Calculated properties

| Formula | Space group | Method | Result |
|---|---|---|---|
| Cu3Mn4ThO12 | Im-3 | r2SCAN+U | Th 5f orbital occupancy per atom 0.6; DOS-weighted average of E − E<sub>F</sub> over occupied Th 5f states -3.60 eV; O 2p orbital occupancy per atom 5.0; DOS-weighted average of E − E<sub>F</sub> over occupied O 2p states -4.20 eV |
| CuAu<sub>2</sub>GeTe<sub>4</sub> | I-4 | r2SCAN+rVV10 | Ge 4p orbital occupancy per atom 2.4; Te 5s orbital occupancy per atom 1.8; DOS-weighted average of E − E<sub>F</sub> over occupied Te 5s states -11.73 eV; Te 5p orbital occupancy per atom 4.4; DOS-weighted average of E − E<sub>F</sub> over occupied Te 5p states -3.30 eV |
| C<sub>14</sub>H<sub>16</sub>N<sub>2</sub> | P2<sub>1</sub>/c | r2SCAN+rVV10 | C 2p orbital occupancy per atom 2.8; occupied C 2p band centre relative to the VBM -5.41 eV; H 1s orbital occupancy per atom 0.7; occupied H 1s band centre relative to the VBM -6.41 eV; N 2p orbital occupancy per atom 3.6; occupied N 2p band centre relative to the VBM -5.45 eV |
| Tl<sub>2</sub>B<sub>2</sub>Se<sub>7</sub> | C2/c | r2SCAN+rVV10 | Tl 6s orbital occupancy per atom 1.9; occupied Tl 6s band centre relative to the VBM -4.61 eV; Tl 6p orbital occupancy per atom 0.9; B 2p orbital occupancy per atom 2.4; Se 4p orbital occupancy per atom 4.1; occupied Se 4p band centre relative to the VBM -3.14 eV |